{"compound": "HfMo₂Se₅Te", "space_group": "Cm", "method": "r2SCAN+rVV10", "density of states within about 0.2 eV of the Fermi energy [states/eV per atom]": 0.215}
{"compound": "V₂TaSn", "space_group": "Cmcm", "system": "on the lattice of Ti2TaSn", "method": "HISS", "density of states within about 0.2 eV of the Fermi energy [states/eV per atom]": 0.572}
{"compound": "LaCu₄Ga", "space_group": "Cmmm", "method": "r2SCAN+SOC", "density of states within about 0.2 eV of the Fermi energy [states/eV per atom]": 0.461}
{"compound": "Mg₂Pd₃Zn", "space_group": "P4/mmm", "method": "N12", "density of states within about 0.2 eV of the Fermi energy [states/eV per atom]": 0.313}
{"compound": "WAl", "space_group": "P6₃/mmc", "method": "WC", "density of states within about 0.2 eV of the Fermi energy [states/eV per atom]": 0.591, "average Fermi velocity [10⁵ m/s]": 6.306}
{"compound": "CaCoSn", "space_group": "P4/nmm", "method": "r2SCAN", "density of states within about 0.2 eV of the Fermi energy [states/eV per atom]": 0.549, "near-EF spin polarization [%]": -13.37, "maximum atom-resolved spin moment [μB]": 1.688}
{"compound": "TaAlN", "space_group": "P4/nmm", "method": "HISS+SOC", "density of states within about 0.2 eV of the Fermi energy [states/eV per atom]": 0.230}
{"compound": "fluorite-type Al2Cu", "space_group": "Fm-3m", "method": "LDA", "density of states within about 0.2 eV of the Fermi energy [states/eV per atom]": 0.276, "average Fermi velocity [10⁵ m/s]": 11.43, "energy per atom referenced to the I4/mcm structure [meV per atom]": -26.75}
{"compound": "TiMoSi2", "space_group": "Immm", "method": "HSE06", "density of states within about 0.2 eV of the Fermi energy [states/eV per atom]": 0.441, "average Fermi velocity [10⁵ m/s]": 6.250}
{"compound": "B19 MoRh", "system": "+1.5% shear strain between [100] and [001]", "method": "MS-PBEl", "density of states within about 0.2 eV of the Fermi energy [states/eV per atom]": 0.745, "average Fermi velocity [10⁵ m/s]": 5.205, "E_strain [meV per atom]": 1.332, "shear stress component [GPa]": 1.985}
{"compound": "InGeTe2", "space_group": "R-3m", "method": "SCAN", "density of states within about 0.2 eV of the Fermi energy [states/eV per atom]": 0.399, "average Fermi velocity [10⁵ m/s]": 7.757}
{"compound": "BaZrTe₃", "space_group": "Cmmm", "method": "PBEsol", "density of states within about 0.2 eV of the Fermi energy [states/eV per atom]": 0.190}
{"compound": "LaSrMgIn", "space_group": "F4̄3m", "method": "LDA", "density of states within about 0.2 eV of the Fermi energy [states/eV per atom]": 0.704, "average Fermi velocity [10⁵ m/s]": 3.026}
{"compound": "MoCd₄", "space_group": "Im3̄m", "method": "PBEsol", "density of states within about 0.2 eV of the Fermi energy [states/eV per atom]": 0.737, "near-EF spin polarization [%]": -43.89, "VRH shear modulus G [GPa]": 20.84, "VRH-averaged elastic modulus E [GPa]": 55.27, "c11 [GPa]": 68.08, "c12 [GPa]": 45.29}
{"compound": "α-ThSi2-type LaGe₂", "space_group": "I4₁/amd", "method": "LDA", "density of states within about 0.2 eV of the Fermi energy [states/eV per atom]": 0.401}
{"compound": "Cs₃AgTe", "space_group": "P6₃/m", "system": "-1% uniaxial strain along [0001]", "method": "r2SCAN", "remark": "doubtful", "density of states within about 0.2 eV of the Fermi energy [states/eV per atom]": 0.345}